Formula	Space group	Case	Method	E$_{vac}$ − E$_{F}$ [eV]
scandium lead phosphide (Sc$_{2}$PbP)	No. 166	(10$\bar{1}$4) surface plane	r2SCAN	3.73
Sr2Rh7P6	P-421m	(310) surface	r2SCAN	4.26
MnAl2Si	P63/mmc	(21-30) surface	r2SCAN	4.43
tin arsenide (Sn$_{4}$As$_{3}$)	No. 166	(0001) surface plane	r2SCAN+rVV10	4.64
Ba3Ag3In	Cmcm	(010) surface	r2SCAN	2.01
Er3Tl	Pnma	(011) surface	r2SCAN	3.38
zirconium niobium carbide (ZrNb$_{2}$C$_{3}$)	No. 164	(01$\bar{1}$2) surface plane	r2SCAN	3.46
indium niobium sulfide (InNbS$_{2}$)	No. 187	(0001) surface plane	r2SCAN+rVV10	3.67
Nb2Cr2C3	C2/m	(101) surface, no spin	PBEsol	3.91
CaMg$_{4}$Ir intermetallic	No. 51	(101) surface plane	r2SCAN	3.08
(110)-oriented MnSc₂H₆ surface	Fm3̄m, #225	-	r2SCAN	3.28
Sc2InAl	Fm-3m	(211) surface	r2SCAN	3.55
barium oxide (Ba$_{4}$O$_{3}$)	No. 166	(01$\bar{1}$8) surface plane	r2SCAN+rVV10	2.59
strontium indium nitride (Sr$_{7}$In$_{3}$N$_{2}$)	No. 65	(151) surface plane	r2SCAN	2.96
(10$\bar{1}$2)-oriented Bi$_{3}$OTe$_{3}$ surface	No. 176	-	r2SCAN+rVV10	4.17
D019 Ti3In	P63/mmc	(0001) surface	r2SCAN	4.28